Computed values

With r2SCAN meta-GGA, we obtain for HfMgSc2 in P4/mmm, No. 123 an elongation of the equilibrium crystal shape of 1, a degree of flatness of the equilibrium particle shape of 1.22, a relative area of the most exposed facet family in the Wulff construction of 26 %, an area-averaged γ of the equilibrium crystal shape (ECS) of 1.29 J/m², a nanoparticle formation energy (size 5 nm) of 0.224 eV/atom and a particle sphericity from the Wulff construction of 0.94.
With r²SCAN+rVV10, we obtain for Rh2Li2C in P4/mmm, No. 123 an elongation of the equilibrium crystal shape of 1, a degree of flatness of the equilibrium particle shape of 1.68, a relative area of the most exposed facet family in the Wulff construction of 34 %, an area-averaged γ of the equilibrium crystal shape (ECS) of 1.60 J/m², a nanoparticle formation energy (size 5 nm) of 0.020 eV/atom and a particle sphericity from the Wulff construction of 0.91.
With r2SCAN meta-GGA, we obtain for ZrHf3O in Cm, No. 8 an elongation of the equilibrium crystal shape of 1.02, a degree of flatness of the equilibrium particle shape of 1.033, a relative area of the most exposed facet family in the Wulff construction of 20 %, an area-averaged γ of the equilibrium crystal shape (ECS) of 1.92 J/m², a nanoparticle formation energy (size 5 nm) of -0.859 eV/atom and a particle sphericity from the Wulff construction of 0.94.
Calculations on NiY5S4 in C2/m, No. 12 with r²SCAN+rVV10 yield an elongation of the equilibrium crystal shape of 1.02, a degree of flatness of the equilibrium particle shape of 1.03, an area-averaged γ of the equilibrium crystal shape (ECS) of 1.023 J/m², a nanoparticle formation energy (size 5 nm) of -1.726 eV/atom and a particle sphericity from the Wulff construction of 0.85.
With r2SCAN meta-GGA, we obtain for Co21Sc2B6 in Fm-3m, No. 225 an elongation of the equilibrium crystal shape of 1, a degree of flatness of the equilibrium particle shape of 1, an area-averaged γ of the equilibrium crystal shape (ECS) of 2.45 J/m², a nanoparticle formation energy (size 5 nm) of -0.001 eV/atom, a particle sphericity from the Wulff construction of 0.98 and a relative area of the {100} form in the equilibrium morphology of 16 %.
Calculations on CoSbSe in P2/m, No. 10 with r²SCAN+rVV10 (remark: with most of the surface rearranged) yield an elongation of the equilibrium crystal shape of 1.04, a degree of flatness of the equilibrium particle shape of 1.248, a relative area of the most exposed facet family in the Wulff construction of 27 %, an area-averaged γ of the equilibrium crystal shape (ECS) of 0.89 J/m², a nanoparticle formation energy (size 5 nm) of -0.067 eV/atom and a particle sphericity from the Wulff construction of 0.91.
With r2SCAN meta-GGA, we obtain for CdTi2 in I4/mmm, No. 139 an elongation of the equilibrium crystal shape of 1, a degree of flatness of the equilibrium particle shape of 1.14, a relative area of the most exposed facet family in the Wulff construction of 41 %, an area-averaged γ of the equilibrium crystal shape (ECS) of 1.766 J/m², a nanoparticle formation energy (size 5 nm) of 0.167 eV/atom and a particle sphericity from the Wulff construction of 0.95.
Calculations on TlTaTi2 in P4/mmm, No. 123 with r2SCAN meta-GGA yield an elongation of the equilibrium crystal shape of 1, a degree of flatness of the equilibrium particle shape of 1.209, a relative area of the most exposed facet family in the Wulff construction of 26 %, an area-averaged γ of the equilibrium crystal shape (ECS) of 1.76 J/m², a nanoparticle formation energy (size 5 nm) of 0.222 eV/atom and a particle sphericity from the Wulff construction of 0.95.
Calculations on orthorhombic CaHfO3 in Pnma with r²SCAN+rVV10 yield an elongation of the equilibrium crystal shape of 1.03, a degree of flatness of the equilibrium particle shape of 1.01, a relative area of the most exposed facet family in the Wulff construction of 41 %, an area-averaged γ of the equilibrium crystal shape (ECS) of 1.653 J/m², a nanoparticle formation energy (size 5 nm) of -3.545 eV/atom and a particle sphericity from the Wulff construction of 0.94.
Calculations on Ni6Sn2B in Fm-3m with r²SCAN+rVV10 yield an elongation of the equilibrium crystal shape of 1, a degree of flatness of the equilibrium particle shape of 1, a relative area of the most exposed facet family in the Wulff construction of 67 %, an area-averaged γ of the equilibrium crystal shape (ECS) of 1.763 J/m², a nanoparticle formation energy (size 5 nm) of -0.046 eV/atom and a particle sphericity from the Wulff construction of 0.93.
Calculations on Dy4GeTe3 in Cmmm, No. 65 with r²SCAN+rVV10 yield an elongation of the equilibrium crystal shape of 1.03, a degree of flatness of the equilibrium particle shape of 1.01, a relative area of the most exposed facet family in the Wulff construction of 67 %, an area-averaged γ of the equilibrium crystal shape (ECS) of 0.73 J/m², a nanoparticle formation energy (size 5 nm) of -1.351 eV/atom and a particle sphericity from the Wulff construction of 0.81.
Calculations on La4Ge3 in I-43d, No. 220 with r²SCAN+rVV10 yield an elongation of the equilibrium crystal shape of 1, a degree of flatness of the equilibrium particle shape of 1, an area-averaged γ of the equilibrium crystal shape (ECS) of 1.15 J/m², a nanoparticle formation energy (size 5 nm) of -0.723 eV/atom, a particle sphericity from the Wulff construction of 0.98 and a relative area of the {100} form in the equilibrium morphology of 6.1 %.
With r2SCAN meta-GGA, we obtain for TiSc2N3 in Immm, No. 71 an elongation of the equilibrium crystal shape of 1, a degree of flatness of the equilibrium particle shape of 1.006, an area-averaged γ of the equilibrium crystal shape (ECS) of 1.38 J/m², a nanoparticle formation energy (size 5 nm) of -1.957 eV/atom and a particle sphericity from the Wulff construction of 0.81.
With r2SCAN meta-GGA, we obtain for scheelite SrWO4 in I41/a an elongation of the equilibrium crystal shape of 1, a degree of flatness of the equilibrium particle shape of 1.18, a relative area of the most exposed facet family in the Wulff construction of 38 %, an area-averaged γ of the equilibrium crystal shape (ECS) of 0.63 J/m², a nanoparticle formation energy (size 5 nm) of -2.818 eV/atom and a particle sphericity from the Wulff construction of 0.94.
With r2SCAN meta-GGA, we obtain for Ni4NbTi4P4 in I4/m, No. 87 an elongation of the equilibrium crystal shape of 1.03, a degree of flatness of the equilibrium particle shape of 1, a relative area of the most exposed facet family in the Wulff construction of 26 %, an area-averaged γ of the equilibrium crystal shape (ECS) of 2.11 J/m², a nanoparticle formation energy (size 5 nm) of -0.854 eV/atom and a particle sphericity from the Wulff construction of 0.96.
Calculations on Zr2CBi in P6_3/mmc, No. 194 with r2SCAN meta-GGA yield an elongation of the equilibrium crystal shape of 1, a degree of flatness of the equilibrium particle shape of 1.296, a relative area of the most exposed facet family in the Wulff construction of 39 %, an area-averaged γ of the equilibrium crystal shape (ECS) of 1.28 J/m², a nanoparticle formation energy (size 5 nm) of -0.570 eV/atom and a particle sphericity from the Wulff construction of 0.95.
With r²SCAN+rVV10, we obtain for Sc5Te4 in I4/m, No. 87 an elongation of the equilibrium crystal shape of 1.71, a degree of flatness of the equilibrium particle shape of 1, a relative area of the most exposed facet family in the Wulff construction of 58 %, an area-averaged γ of the equilibrium crystal shape (ECS) of 0.621 J/m², a nanoparticle formation energy (size 5 nm) of -1.014 eV/atom and a particle sphericity from the Wulff construction of 0.87.
Calculations on rhombohedral Bi2Se3 in R-3m with r²SCAN+rVV10 yield an elongation of the equilibrium crystal shape of 1, a degree of flatness of the equilibrium particle shape of 2.918, a relative area of the most exposed facet family in the Wulff construction of 55 %, an area-averaged γ of the equilibrium crystal shape (ECS) of 0.29 J/m² and a nanoparticle formation energy (size 5 nm) of -0.355 eV/atom.
With r²SCAN+rVV10, we obtain for kesterite SnZnAg2Te4 an elongation of the equilibrium crystal shape of 1.021, a degree of flatness of the equilibrium particle shape of 1, an area-averaged γ of the equilibrium crystal shape (ECS) of 0.43 J/m², a nanoparticle formation energy (size 5 nm) of -0.127 eV/atom and a particle sphericity from the Wulff construction of 0.93.
Calculations on Mg4Li15Ge in P4/mmm, No. 123 with r²SCAN+rVV10 yield an elongation of the equilibrium crystal shape of 1, a degree of flatness of the equilibrium particle shape of 1.135, a relative area of the most exposed facet family in the Wulff construction of 23 %, an area-averaged γ of the equilibrium crystal shape (ECS) of 0.66 J/m², a nanoparticle formation energy (size 5 nm) of 0.018 eV/atom and a particle sphericity from the Wulff construction of 0.96.
With r²SCAN+rVV10, we obtain for ordered Cd0.2Zn0.8Se in I-4m2, No. 119 an elongation of the equilibrium crystal shape of 1, a degree of flatness of the equilibrium particle shape of 1.003, a relative area of the most exposed facet family in the Wulff construction of 66 %, an area-averaged γ of the equilibrium crystal shape (ECS) of 0.53 J/m², a nanoparticle formation energy (size 5 nm) of -0.697 eV/atom and a particle sphericity from the Wulff construction of 0.91.
Calculations on WY6O12 in R-3, No. 148 with r²SCAN+rVV10 yield an elongation of the equilibrium crystal shape of 1, a degree of flatness of the equilibrium particle shape of 1.13, a relative area of the most exposed facet family in the Wulff construction of 61 %, an area-averaged γ of the equilibrium crystal shape (ECS) of 1.201 J/m², a nanoparticle formation energy (size 5 nm) of -3.542 eV/atom and a particle sphericity from the Wulff construction of 0.86.
With r²SCAN+rVV10, we obtain for SnCuCo2Ge in Pmma, No. 51 an elongation of the equilibrium crystal shape of 1.04, a degree of flatness of the equilibrium particle shape of 1.103, an area-averaged γ of the equilibrium crystal shape (ECS) of 1.64 J/m² and a nanoparticle formation energy (size 5 nm) of 0.157 eV/atom.
Calculations on In4MgSc3 in I4/mmm, No. 139 with r2SCAN meta-GGA yield an elongation of the equilibrium crystal shape of 1.16, a degree of flatness of the equilibrium particle shape of 1, an area-averaged γ of the equilibrium crystal shape (ECS) of 1.04 J/m², a nanoparticle formation energy (size 5 nm) of -0.289 eV/atom and a particle sphericity from the Wulff construction of 0.94.
Calculations on SbAsS3 in Pnma, No. 62 with r²SCAN+rVV10 yield an elongation of the equilibrium crystal shape of 1.28, a degree of flatness of the equilibrium particle shape of 1.38, a relative area of the most exposed facet family in the Wulff construction of 36 %, an area-averaged γ of the equilibrium crystal shape (ECS) of 0.26 J/m², a nanoparticle formation energy (size 5 nm) of -0.157 eV/atom and a particle sphericity from the Wulff construction of 0.879.
With r²SCAN+rVV10, we obtain for Sn3NaSe4 in I4/mmm, No. 139 an elongation of the equilibrium crystal shape of 1, a degree of flatness of the equilibrium particle shape of 1.02, an area-averaged γ of the equilibrium crystal shape (ECS) of 0.348 J/m², a nanoparticle formation energy (size 5 nm) of -0.563 eV/atom and a particle sphericity from the Wulff construction of 0.90.
Calculations on beta′-Mg9Si5 with r²SCAN+rVV10 yield an elongation of the equilibrium crystal shape of 1, a degree of flatness of the equilibrium particle shape of 1.07, a relative area of the most exposed facet family in the Wulff construction of 38 %, an area-averaged γ of the equilibrium crystal shape (ECS) of 1.023 J/m², a nanoparticle formation energy (size 5 nm) of 0.023 eV/atom and a particle sphericity from the Wulff construction of 0.96.
Calculations on BiNd2O in P4/nmm, No. 129 with r2SCAN meta-GGA yield an elongation of the equilibrium crystal shape of 1, a degree of flatness of the equilibrium particle shape of 1.279, a relative area of the most exposed facet family in the Wulff construction of 34 %, an area-averaged γ of the equilibrium crystal shape (ECS) of 0.78 J/m², a nanoparticle formation energy (size 5 nm) of -1.967 eV/atom and a particle sphericity from the Wulff construction of 0.91.
With r²SCAN+rVV10, we obtain for Pd3LaSe4 in Pm-3n, No. 223 an elongation of the equilibrium crystal shape of 1, a degree of flatness of the equilibrium particle shape of 1, an area-averaged γ of the equilibrium crystal shape (ECS) of 0.859 J/m², a nanoparticle formation energy (size 5 nm) of -0.840 eV/atom and a particle sphericity from the Wulff construction of 0.96.
With r2SCAN meta-GGA, we obtain for IrZr2 in I4/mcm, No. 140 an elongation of the equilibrium crystal shape of 1.06, a degree of flatness of the equilibrium particle shape of 1, a relative area of the most exposed facet family in the Wulff construction of 35 %, an area-averaged γ of the equilibrium crystal shape (ECS) of 1.909 J/m², a nanoparticle formation energy (size 5 nm) of -0.432 eV/atom and a particle sphericity from the Wulff construction of 0.97.
Calculations on Gd3V2N6 in I4/mmm with r2SCAN meta-GGA yield an elongation of the equilibrium crystal shape of 1, a degree of flatness of the equilibrium particle shape of 1.04, an area-averaged γ of the equilibrium crystal shape (ECS) of 1.35 J/m², a nanoparticle formation energy (size 5 nm) of -1.398 eV/atom, a particle sphericity from the Wulff construction of 0.94 and a relative area of the {001} form in the equilibrium morphology of 26.8 %.
With r2SCAN meta-GGA, we obtain for GaPt2U in P6_3/mmc, No. 194 an elongation of the equilibrium crystal shape of 1, a degree of flatness of the equilibrium particle shape of 1.11, a relative area of the most exposed facet family in the Wulff construction of 33.5 %, an area-averaged γ of the equilibrium crystal shape (ECS) of 1.42 J/m², a nanoparticle formation energy (size 5 nm) of -0.681 eV/atom and a particle sphericity from the Wulff construction of 0.97.